Simulation summary

CoAl (space group Pm-3m), freestanding (110) thin film (t = 1.2 nm), 6 atomic layers thick, top surface covered by an ordered hydrogen overlayer at 8.9 atoms nm⁻², T = 300 K, current ∥ [001] by RPBE on rescaled PBEsol geometries (remark: not checked against measurements) → conductance per unit width in the ballistic limit (Fermi energy shifted by -0.2 eV) 10.7 G₀/nm, conductance per unit width in the ballistic limit (Fermi energy shifted by -0.1 eV) 10.6 G₀/nm, conductance per unit width in the ballistic limit (Fermi energy shifted by +0.1 eV) 8.06 G₀/nm, conductance per unit width in the ballistic limit (Fermi energy shifted by +0.2 eV) 8.32 G₀/nm
rhombohedral LaAlO3 (space group R-3c), interstitial H atom (H_i), lowest-energy configuration for each charge state by DD-r²SCAN (remark: rough, as the host's stress is far from linear; not checked against measurements) → lowest eigenvalue of the elastic dipole tensor in charge state -1, with the Fermi level at the VBM (positive for lattice expansion) -2.0 eV, median eigenvalue of Pij for q = -1 and EF = Ev (positive = lattice expansion) 12.7 eV, largest principal value of the elastic dipole tensor in charge state -1 with the Fermi level at the VBM (positive for lattice expansion) 14.1 eV
MoSi2 (space group I4/mmm), randomly distributed N interstitials, 3.2 for every 100 atomic sites of the perfect crystal by r²SCAN on PBEsol geometries → approx. Mo share of PDOS(EF) 87 %, approx. Si share of PDOS(EF) 11 %, approx. N share of PDOS(EF) 2 %
Ge (Fd-3m) with Al on 1.56% of the Ge sites (6.8×10²⁰ cm⁻³), periodic array of neutral dopants, at the undoped r2SCAN lattice, no spin-orbit coupling, conduction band edge taken at L by TASK on r²SCAN geometries (remark: not checked against measurements) → εv − εF 0.350 eV, conduction band minimum relative to the Fermi level 1.127 eV
bare Ru(0001) surface, N atom (in C2H6N; bonded to 2 C, and to 2 Ru of the surface; one of 2 alike) of the adsorbed product of the step Ti(NMe2)3* → Ti(NMe2)2* + NMe2* (earlier: Ti(NMe2)4 dissociates at its bond to NMe2), surface concentration Γ = 0.99 nm⁻² by PBEsol ΔSCF on r²SCAN+rVV10 geometries (remark: its lab check passed, but had no case like this; the product may have lower forms) → EB(N 1s) (EF = 0, calibrated to one experimental line) 398.72 eV
Mo substituting for one W atom at a depth of 3.1 Å in W(100) by RPBE on rescaled rev-vdW-DF2 geometries (remark: the same calculation in rev-vdW-DF2 missed its lab check on pure metals) → substitution energy E_sub (Mo on the W site, elemental solid reference states) -0.03 eV, segregation energy relative to the equivalent site 4.6 Å below the surface (negative if this site is favored) 0.02 eV
fcc PdH, r²SCAN geometry by GGA-PBEsol (remark: the lattice has imaginary phonons at 295 K in one or more functionals) → ρ₀λ figure of merit in the constant-mean-free-path approximation 8.87 ×10⁻¹⁶ Ω m²
V_O with 2 added H near the a-HfO2/a-InGaZn4O7 interface, in the amorphous HfO2, 5.4 Å away from interface 1 by HISS (remark: one site in one model; the defect moves or rebonds away from this site; a lower structure may be missing; the passivant doesn't stay bonded at the defect; not checked against measurements) → reaction energy for defect passivation using H2 molecules as source or sink of atoms, Fermi level at the middle of the amorphous InGaZn4O7 band gap (exothermic negative) -3.55 eV
a-SiCN:H with 39 at.% H (modeled as Si36N22C28H54), reaction Si-N + H2 → Si-H + H-N of one molecule with one Si-N bond, for a single Si–N bond of 1.73 Å chosen as representative, the attacked Si having 2 N and 2 C nearest neighbours and the leaving N having 1 H and 2 Si, at 121° and 123° to the bond by r²SCAN on r²SCAN+rVV10 geometries (remark: barely checked against measurements; the glass is a bond-switching model; probably about 0.2 eV too low, to judge by coupled cluster on molecules) → relative TS energy ΔETS (w.r.t. the gas-phase reactant and guest-free glass) 2.32 eV, barrier to reaction from the molecule's energetically most favourable state beside the bond 2.29 eV
N-terminated rock-salt TiN(111) / CsCl-type RuAl(110) junction, stack order bottom → top, 10:6 coincidence-lattice match, strained by at most 1.2%, twist angle 19° between consecutive crystals' close-packed rows by GGA-PBEsol (remark: the same calculation in r2SCAN missed its lab check; an idealized interface) → work of adhesion (WoA) at the bottom TiN/top RuAl interface 3.33 J m⁻²
Al(C2H5)* → Al* + C2H5* on the Al/Ni-terminated NiAl(110) surface by r²SCAN+rVV10//rev-vdW-DF2 (remark: the same calculation in rev-vdW-DF2 missed its lab check) → activation energy from the adsorbed reactant 1.60 eV
pristine Cu(111), reaction C5H9O2* + H2O → tBuCOOH + OH* at a full inhibitor layer of pivalic acid (bound by tBuCOOH → C5H9O2* + ½ H2; 3.4 per nm²), in-plane cell area 1.48 nm² by r²SCAN+rVV10 → QTAIM charge of the reacting H atom at the transition state 0.65 e
corundum (Al2O3), substitutional In on the Al site (InAl), charge -1, spin 1/2, about C3 symmetry, nucleus: O with 4 Al at 1.86 to 1.99 Å, 3.12 Å from the atom with the most spin, mean of 3 alike by DD-PBE0 on HSE06 geometries (remark: this charge is never the stable one) → ¹⁷O Fermi contact term -28.2 MHz, ¹⁷O axial hyperfine parameter b with A∥ = a + 2b -2.02 MHz, ¹⁷O quadrupolar coupling constant CQ 2.27 MHz, spin density integrated over the atom's Voronoi cell 0.029 electrons
O vacancy near the interface of SiO2 on the polar faces of 4H-SiC, amorphous SiO2 on 4H-SiC(000-1) (C face), interface no. 2, 5.3 Å from the interface into the SiO2, site with 2 Si nearest neighbours by HSE (remark: one site in one model) → total spin magnetization in charge state +1 1 μB, shortest distance between Si atoms on opposite sides of the vacancy, charge state +1 5.40 Å, peak single-atom spin from Hirshfeld population analysis, on Si, in the +1 charge state 0.66 μB
HF-dosed SiO2 (0001) surface (α-quartz, initially 9.7 geminal Si-OH per nm²) after adsorption of 0.7 HF per nm², reaction HF(g) → HF(surface, split or whole), 1.44 nm² slab cell by (RPA+rSE)@PBEsol//r²SCAN+rVV10 (remark: not checked against measurements) → coverage-averaged reaction energy, 0 → this coverage -0.71 eV
the gas-phase dissociative ionization e⁻ + HfF2 → HfF + F⁺ + 2 e⁻ by B2GP-PLYP-D3(BJ)//ωB97X-D3(BJ) (remark: not checked against measurements; the spin-orbit correction may lower a closed shell slightly too much) → 0 K thermochemical threshold energy 24.12 eV
RhAl (space group Pm-3m), randomly placed Al vacancies, 2.8 per 100 lattice sites, or 6% of the Al sites by GGA-PBEsol → electronic density of states at the Fermi energy, N(EF) 0.15 states/(eV atom)
dissociative electron attachment to gas-phase CF2=CH giving H⁻ + CF2C, parent molecule: 2,2-difluorovinyl radical by B2GP-PLYP-D3(BJ)//ωB97X-D3(BJ) (remark: not checked against measurements) → 0 K thermochemical threshold energy 3.89 eV
aqueous H2O2 oxidation of the Ge–H bond in the SiGe model cluster Ge(GeH3)2(SiH3)–H, 3 additional explicit water molecules, 1 M etchant, single-step oxidation by ωB97M-V/SMD//B3LYP-D4 (remark: this method missed its lab check; B3LYP-D4 and ωB97M-V disagree, so the saddle may be misplaced; probably too high, as this functional overestimates saddles with a long O-O bond; ωB97M-V's barriers for Ge and SiGe are far above those from measured etch rates) → gas-phase electronic contribution to the activation free energy at 25 °C 76.7 kJ mol⁻¹, continuum solvation contribution to the Gibbs energy of activation at 25 °C 34.6 kJ mol⁻¹, zero-point correction to the Gibbs free energy barrier at 25 °C -6.1 kJ mol⁻¹, thermal correction to ΔH‡ at 25 °C (ZPE not included) 1.8 kJ mol⁻¹, −TΔS‡ at 25 °C 49.5 kJ mol⁻¹
amorphous indium gallium zinc oxide with an atomic ratio of In:Ga:Zn = 2:1:2, Zn atom (bonded to 4 O; 2.74 Å from the defect) at interstitial H (charge +1; as a hydroxyl; nearest metals In at 2.6 Å, In at 2.7 Å, Zn at 2.7 Å, Zn at 2.8 Å and Zn at 3.0 Å) by r²SCAN (remark: not checked against measurements; a learned potential made the glass; without the cell's charged background, about 0.2 eV higher per unit of positive charge; with the core hole its sign may differ) → initial-state chemical shift of the Zn 1s binding energy from its mean in the defect-free film 0.17 eV, initial-state Zn 1s core-level binding energy shift relative to the same atom in the defect-free structure 0.06 eV
amorphous Ga-Zn mixed oxide with a molar Ga-to-Zn ratio of 5:1, O atom (bonded to 3 Ga; 2.72 Å from the defect) at an O vacancy (charge 0; the missing O was bonded to 3 Ga; nearest metals Ga at 1.4 Å, Ga at 1.5 Å, Ga at 2.1 Å, Ga at 3.2 Å and Ga at 3.3 Å) by HSE06 on r²SCAN geometries (remark: such values missed their lab check; a learned potential made the glass) → ¹⁷O QCC (C_Q) 6.69 MHz
TaP (space group I41md), freestanding NW (wire axis ∥ [110], D = 0.65 nm), 10-atom Ta5P5 repeat unit by PBEsol + non-self-consistent spin-orbit coupling on rescaled r²SCAN geometries (remark: partly reconstructed from the ideal cut) → electronic density of states at the Fermi energy, N(EF) 0.554 states/(eV atom)
the aqueous equilibrium [MoO4]²⁻ + C3H6O3 ⇌ [MoO3(C3H4O3)]²⁻ + H2O, ligand, in any protonation state: L-lactate by r²SCAN-D4/SMD//B3LYP-D4 with no outer waters (remark: not checked against measurements, and ωB97M-V/SMD's mean absolute error on binding constants is 8.1 log units) → decimal logarithm of the equilibrium constant K at 25 °C 6.4
δ-Ni2Al3 by RPBE (remark: not checked against measurements) → square of the intraband plasma energy along the a axis 30.9 eV², (ħω_p,c)² 19.4 eV²
acetylacetone (enol) adsorbed on hydroxylated β-Ga2O3(010), with 5.8 terminal OH and 5.8 bridging OH per nm², adsorbed as the whole molecule, 0.73 per square nanometre by ωB97M-V//r²SCAN+rVV10 (remark: not checked against measurements; at best metastable, as a reacted form is lower in r2SCAN+rVV10) → E_slab+ads − E_slab − E_ads,free -1.22 eV
gas-phase dissociation Nb(NMe2)3⁻ → Nb(NMe2)2⁻ + NMe2 by ωB97M-V//ωB97X-D3(BJ) (remark: not checked against measurements; a ground state's spin is unsure) → 0 K dissociation energy 3.24 eV
gaseous Nb(NMe2)⁺, quartet, cation of: (dimethylamido)niobium by PBE0-D3(BJ)//ωB97X-D3(BJ) (remark: the doublet is spin-contaminated, so the true gap may differ much) → relative electronic energy of the doublet state (quartet = 0) 0.60 eV
Mg and Ta co-doped wurtzite GaN (33.3% and 16.7% of cation sites, respectively), zero stress, one Ga24Mg16Ta8N48 special quasirandom structure (SQS), single-domain by r²SCAN+rVV10 (remark: not checked against measurements) → piezoelectric modulus e33 1.78 C/m2, piezoelectric modulus e31 -0.43 C/m2, piezoelectric modulus e15 -0.21 C/m2, e31,f -1.32 C/m2
gas-phase dissociative ionization e⁻ + GaMe3(OMe2) → GaMe2(OMe2)⁺ + CH3 + 2 e⁻ by r²SCAN-D4//ωB97X-D3(BJ) (remark: not checked against measurements) → 0 K thermochemical threshold energy 8.02 eV
clean (100)-oriented TiN surface, reaction Ru(chd)(CO)3 → C9H7O3Ru* + H* (by C-H scission, on the surface's metal atoms; Ru(chd)(CO)3 = tricarbonyl(1,3-cyclohexadiene)ruthenium) at a full inhibitor layer of butanethiol (bound by BuSH → C4H9S* + ½ H2; 5.6 per nm²), at a gas pressure of 10 Pa, in a 1.78 nm² simulation cell by transition-state theory on r²SCAN+rVV10 (remark: not checked against measurements; from a constrained structure, not a true saddle; the inhibitors move aside, over an unknown barrier; the reference layer relaxed to a lower form; with estimated vibrations) → log10 of the reaction probability at 250 °C -54.1
amorphous In-Zn oxide (In:Zn = 1:3), In atom (bonded to 6 O at 2.10 to 2.63 Å), defect-free, quenched sample 3 by HSE06 on r²SCAN geometries (remark: such values missed their lab check, which had only other elements; a learned potential made the glass) → ¹¹⁵In NMR quadrupolar coupling parameter C_Q 250 MHz
aqueous conversion of [Co(C2O4)2(H2O)2]²⁻ (octahedral, quartet, ligand bound by 4 carboxyl O) to [Co(C2O4)2(H2O)3]²⁻ (octahedral, quartet, ligand bound by 3 carboxyl O), balanced by liquid water; ligand, in any protonation state: oxalate by ωB97M-V/SMD//B3LYP-D4 with no outer waters (remark: not checked against measurements) → change in standard Gibbs free energy at 25 °C 29.4 kJ mol⁻¹